Computed values

| compound | space group | system | theory | remark | result |
|---|---|---|---|---|---|
| ScHfPt6 | P4/mmm, no. 123 | neutral missing platinum atom (next to 4 Hf and 8 Pt), 32-atom supercell | PBEsol | doubtful | density of states within about 0.4 eV of the Fermi energy 0.423 states/eV per atom |
| Y3AuZn2AlGa2 | Amm2, no. 38 | - | PBEsol | - | density of states within about 0.4 eV of the Fermi energy 0.474 states/eV per atom; Y3AuZn2Al3–Y3AuZn2Ga3 mixing energy (P-62m endmembers as reference) -3.556 meV/atom |